Computed values

## ordered AlAs0.75P0.25 [P-43m, cubic]
DFT-LDA results
hole mass (harmonic mean over directions): 0.259 m_e
shear modulus (Hill average): 42.58 GPa
Young's modulus (Hill average): 108.3 GPa
highest zone-centre vibration of the computed cell: 402.2 cm⁻¹
energy of mixing from AlP and AlAs in the F-43m structure: 4.643 meV/atom
Poisson's ratio (Hill average): 0.272

## ordered Hf0.5Zr0.5O2 [P-421m, tetragonal], neutral point defect Va_Zr, supercell of 24 atoms
DFT (PBEsol) results
remark: doubtful
net spin moment of the cell: 2 μB

## Y2Sc2Si2O9F [P1, triclinic], near configuration
DFT (PBEsol) results
lattice constant a: 6.434 Å
lattice constant b: 7.782 Å
lattice constant c: 9.371 Å
shortest distance between the two F atoms: 2.593 Å

## stannite-type copper zinc tin sulphide, point defect As_S, substituted fraction x = 1/16
DFT (PBEsol) results
substitution energy: 1.30 eV

## PbB2C2 [I4/mcm]
DFT (PBEsol) results
volume: 12.5 Å³ per atom

## BeGeAsP [Pm]
AM05 results
remark: doubtful: it includes the strain energy of another functional's geometry
energy of mixing from BeGeAs2 and BeGeP2 in the R3m structure: 7.143 meV/atom

## Hf4Ti3N7 [R-3m, rhombohedral], point defect P_N (site 3 of 4), 4.76% P substitution
DFT (r2SCAN) results
density of states within about 0.4 eV of the Fermi level: 0.353 states/eV per atom

## ZrNi4As2 [P42/mnm, tetragonal]
PET-OMat-S (machine-learned potential) results
formation energy: -0.55 eV per atom

## InGaAlN3 [P21]
SevenNet-l3i5 (machine-learned potential) results
lowest optical phonon at the zone centre (negative if imaginary): 116.5 cm⁻¹

## CdCrSe2(11-20) surface [R3m, rhombohedral], film thickness 4.2 Å
DFT (PBEsol) results
ionization energy: 4.13 eV

## MgBe2As2(11-20) surface [P-3m1, trigonal], film thickness 15.1 Å
DFT (PBEsol) results
electron affinity: 3.85 eV

## ordered WS0.25Se1.75 [P3m1, trigonal], neutral point defect W_i, 36-atom cell, μi = μi(pure element)
DFT (PBE) results
remark: doubtful: it includes the strain energy of another functional's geometry
formation energy: 4.87 eV